Computed values

NSe2 (Im-3, cubic); PET-OMat-S+D3(BJ) (machine-learned potential); atomic volume: 22.4 Å³/atom
Al2SbAs (P4/mmm, tetragonal), ε = +2.4% along [110], all other strain components zero; r2SCAN meta-GGA; minimum optical phonon frequency ω_min at the Γ point (imaginary modes negative): -121.2 cm⁻¹